First-principles data

Q: What does HSE06 give for In_P near the Al₂O₃/InP(001) interface with In termination of the InP (7.8 Å into the InP from interface 2, the lower cation-terminated (001) face of InP against Al2O3, at a site bonded to 4 In) (remark: one site in one model; a metastable level; includes a wider rearrangement of the stack; its depth differs with its charge; this method missed its lab check; includes rebonding)?
A: The vertical charge transition level above the InP VBM (charge +4 → +3) is 0.77 eV, the E_rel (q: +4 → +3, after the vertical transition) is 0.51 eV, the vertical charge transition level above the InP VBM (charge +3 → +4) is -0.26 eV, the E_rel (q: +3 → +4, after the vertical transition) is 0.53 eV and the total mass-weighted displacement, +4/+3 is 7.1 amu^½ Å.